| formula | case | theory | remark | result |
|---|---|---|---|---|
| gaseous LuS | name: lutetium monosulfide | binary-encounter-Bethe (BEB) theory on G0W0 levels//ωB97X-D3(BJ) | not checked against measurements | total ionisation cross section σ_ion for 8 eV electrons 0.155 Å²; total ionisation cross section σ_ion for 10 eV electrons 1.44 Å²; total ionisation cross section σ_ion for 12 eV electrons 2.98 Å²; total ionisation cross section σ_ion for 15 eV electrons 4.85 Å²; total ionisation cross section σ_ion for 20 eV electrons 7.00 Å²; total ionisation cross section σ_ion for 30 eV electrons 9.33 Å² |
| reaction Rh(EtCp)(CO)2* → Rh(cyclo[C(CHCH3)CHCHCHCH])(CO)2* + H* on Rh(111) precovered with 1.3 (EtCp) per nm² | 1.57 nm² cell | optB88-vdW//rev-vdW-DF2 | the same calculation in rev-vdW-DF2 missed its lab check on clean surfaces' barriers | barrier height from the adsorbed reactant to the transition state 0.66 eV; transition-state energy referenced to the vapour-phase reactant -2.90 eV |